At the vdW-DF2 level, a neutral sulfur-on-selenium antisite defect (S_Se) in MoVS₃Se (space group No. 25) (simulation box of 24 atoms) shows a DOS within ~0.4 eV of EF of 0.557 states/eV per atom.
At the r²SCAN+rVV10 level, NbFeGe (space group No. 62) shows a DOS within ~0.4 eV of EF of 0.680 states/eV per atom.
At the DFT-PBEsol level, Ti₃Ni₄ (space group No. 148) shows a DOS within ~0.4 eV of EF of 0.883 states/eV per atom.
At the DFT (LDA) level, TiNb6Ga (space group Amm2) shows a DOS within ~0.4 eV of EF of 1.042 states/eV per atom.
At the BEEF-vdW level, Sc₅Se₄ (space group No. 87) shows a DOS within ~0.4 eV of EF of 0.864 states/eV per atom.
According to DFT-r2SCAN, Ge substituting for Si (4-fold site) in NdRhSi3 (space group I4mm) (16.7% Ge) has a DOS within ~0.4 eV of EF of 0.592 states/eV per atom, a spin polarization near the Fermi level of 49.08 %, a total spin magnetic moment of the cell of 6.334 μ_B and a max. atomic spin moment ms of 2.808 μ_B.
According to r²SCAN+D3(BJ), Ba₇BiSb₂O₂ (space group No. 139) has a DOS within ~0.4 eV of EF of 0.479 states/eV per atom.
At the DFT-PBEsol level, a neutral vacant palladium site (Va_Pd) (10-fold site) in MgPd₅Bi (space group No. 123) (simulation box of 28 atoms) shows a DOS within ~0.4 eV of EF of 0.480 states/eV per atom.
At the LDA (VWN) level, Hf2Ti2N (space group Cmmm) shows a DOS within ~0.4 eV of EF of 0.938 states/eV per atom.
At the DFT-r2SCAN level, Sc₃Ir₂In₃ (space group No. 189) shows a DOS within ~0.4 eV of EF of 0.576 states/eV per atom.
At the DFT-r2SCAN level, ZrPdGe (space group Cmc21) shows a DOS within ~0.4 eV of EF of 0.258 states/eV per atom.
At the BEEF-vdW level, Te substituting for S (next to 3 Nb) in a sheet of NiNb2S4Se2 (1 in 12) shows a DOS within ~0.4 eV of EF of 0.221 states/eV per atom.
At the DFT-r2SCAN level, Cu substituting for Al in NiAs-type AlAs (space group P63/mmc) (16.7% Cu) shows a DOS within ~0.4 eV of EF of 0.345 states/eV per atom.
According to r²SCAN+SOC, a neutral vacant scandium site (Va_Sc) (site 2 of 2) in Sc₃ZrPd₁₂ (space group No. 123) (simulation box of 32 atoms) has a DOS within ~0.4 eV of EF of 0.665 states/eV per atom.
According to DFT-r2SCAN, ZrRu₁₇ (space group No. 187) (distant dopant pair) has a DOS within ~0.4 eV of EF of 0.858 states/eV per atom.
According to DFT-r2SCAN, a neutral vacant copper site (Va_Cu) in Ag₆Cu (space group No. 139) (simulation box of 35 atoms) has a DOS within ~0.4 eV of EF of 0.268 states/eV per atom.